Computed values

A vacancy–Mg defect pair (V_O–Mg_Ga) in β-Ga2O3 (space group C2/m, #12) (charge +1, on the O site with 4 Ga at 1.87 to 2.08 Å and the Ga site with 6 O at 1.94 to 2.08 Å) was studied in r²SCAN (remark: such values missed their lab check), where its O 1s binding energy shift relative to defect-free bulk in the initial-state approximation (single atom 5.5 Å from the defect centre) equals 1.06 eV.
An O–Hf defect pair (O_i–Hf_Si) in alpha-quartz SiO2 (space group P3_221, #154) (charge 0) was studied in r²SCAN (remark: such values missed their lab check), where its O 1s binding energy shift relative to defect-free bulk in the initial-state approximation (single atom 1.0 Å from the defect centre) equals 1.61 eV, its O 1s binding energy shift relative to defect-free bulk in the initial-state approximation (single atom 1.6 Å from the defect centre) equals 2.42 eV, its O 1s binding energy shift relative to defect-free bulk in the initial-state approximation (single atom 2.2 Å from the defect centre) equals -0.46 eV, its Si 2p binding energy shift relative to defect-free bulk in the initial-state approximation (single atom 2.6 Å from the defect centre) equals 0.45 eV, its O 1s binding-energy shift from the defect-free crystal in the initial-state approximation (average of 2 atoms 2.6 Å from the defect center) equals -0.32 eV and its initial-state ΔE_B(O 1s), defective minus perfect crystal, for a single atom 2.9 Å from the defect centre (lower signed value of 2 site types there) equals -0.09 eV.
Ga on Al's site next to interstitial H in α-Al2O3 (space group R-3c) (charge +1) was studied in r²SCAN (remark: such values missed their lab check), where its O 1s binding energy shift relative to defect-free bulk in the initial-state approximation (single atom 0.9 Å from the defect centre) equals 2.28 eV, its O 1s binding energy shift relative to defect-free bulk in the initial-state approximation (single atom 1.8 Å from the defect centre) equals 0.66 eV, its O 1s binding energy shift relative to defect-free bulk in the initial-state approximation (single atom 2.2 Å from the defect centre) equals 0.78 eV, its O 1s binding energy shift relative to defect-free bulk in the initial-state approximation (single atom 2.3 Å from the defect centre) equals 0.64 eV, its initial-state ΔE_B(O 1s), defective minus perfect crystal, for a single atom 2.6 Å from the defect centre (lower signed value of 2 site types there) equals 0.43 eV and its oxygen 1s initial-state chemical shift in binding energy, referenced to the perfect lattice and averaged over the 2 atoms in the higher-valued of 2 distinct sets lying 2.6 Å from the centre of the defect equals 0.74 eV.
An O–O defect pair (O_i–O_i) in baddeleyite (ZrO2) (charge -2) was studied in r²SCAN (remark: such values missed their lab check), where its initial-state ΔE_B(O 1s), defective minus perfect crystal, for a single atom 0.7 Å from the defect centre (lower signed value of 2 site types there) equals 1.09 eV, its O 1s BE shift vs. defect-free bulk in the initial-state approximation (single atom 0.7 Å from the defect centre, higher-valued of 2 environments at this distance) equals 1.19 eV, its O 1s binding-energy shift from the defect-free crystal in the initial-state approximation (average of 2 atoms 2.3 Å from the defect center) equals -0.76 eV, its initial-state ΔE_B(O 1s), defective minus perfect crystal, for a single atom 2.6 Å from the defect centre (lower signed value of 2 site types there) equals -0.50 eV, its O 1s BE shift vs. defect-free bulk in the initial-state approximation (single atom 2.6 Å from the defect centre, higher-valued of 2 environments at this distance) equals -0.41 eV and its O 1s binding energy shift relative to defect-free bulk in the initial-state approximation (single atom 2.8 Å from the defect centre) equals -0.56 eV.
A F–C defect pair (F_O–C_O) in ordered Hf0.5Zr0.5O2 (space group Pc, #7) (polar orthorhombic phase, Hf and Zr in alternate (001) planes, charge -3, on the O site with 2 Hf at 2.12 to 2.24 Å and 2 Zr at 2.15 to 2.26 Å and the O site with 2 Hf at 2.04 to 2.13 Å and 1 Zr at 2.17 Å) was studied in r²SCAN (remark: such values missed their lab check), where its O 1s binding energy shift relative to defect-free bulk in the initial-state approximation (single atom 1.9 Å from the defect centre) equals -0.32 eV, its O 1s binding energy shift relative to defect-free bulk in the initial-state approximation (single atom 2.0 Å from the defect centre) equals -0.42 eV, its O 1s binding energy shift relative to defect-free bulk in the initial-state approximation (single atom 2.9 Å from the defect centre) equals -0.69 eV, its O 1s binding energy shift relative to defect-free bulk in the initial-state approximation (single atom 3.3 Å from the defect centre) equals -0.30 eV, its O 1s binding energy shift relative to defect-free bulk in the initial-state approximation (single atom 3.4 Å from the defect centre) equals -0.36 eV and its O 1s binding energy shift relative to defect-free bulk in the initial-state approximation (single atom 3.8 Å from the defect centre) equals -0.38 eV.
Within r²SCAN, Li incorporated on the Zn sublattice (Li_Zn) in InGaZnO4 (space group P2/m, #10) (Ga and Zn ordered in rows, charge -1) (remark: such values missed their lab check) is found to have an O 1s binding-energy shift from the defect-free crystal in the initial-state approximation (average of 4 atoms 2.0 Å from the defect center) of -0.82 eV and an O 1s binding energy shift relative to defect-free bulk in the initial-state approximation (single atom 2.4 Å from the defect centre) of -0.72 eV.
Within r²SCAN, a F–Sn defect pair (F_i–Sn_Hf) in baddeleyite-type HfO2 (charge -1) (remark: such values missed their lab check) is found to have an O 1s binding energy shift relative to defect-free bulk in the initial-state approximation (single atom 0.2 Å from the defect centre) of -0.24 eV, an O 1s binding-energy shift from the defect-free crystal in the initial-state approximation (average of 2 atoms 2.5 Å from the defect center) of -0.47 eV, an O 1s binding energy shift relative to defect-free bulk in the initial-state approximation (single atom 2.6 Å from the defect centre) of -0.31 eV, an O 1s binding-energy shift from the defect-free crystal in the initial-state approximation (average of 2 atoms 2.9 Å from the defect center) of -0.16 eV, an O 1s binding energy shift relative to defect-free bulk in the initial-state approximation (single atom 3.1 Å from the defect centre) of -0.07 eV and an O 1s binding energy shift relative to defect-free bulk in the initial-state approximation (single atom 3.3 Å from the defect centre) of -0.26 eV.
Within r²SCAN, Ga on In's site next to N on O's site in bixbyite In2O3 (space group Ia-3) (charge -1, on the In site with 6 O at 2.18 Å) (remark: such values missed their lab check) is found to have an O 1s binding energy shift relative to defect-free bulk in the initial-state approximation (single atom 3.5 Å from the defect centre) of -0.41 eV and an O 1s binding energy shift relative to defect-free bulk in the initial-state approximation (single atom 3.7 Å from the defect centre) of -0.58 eV.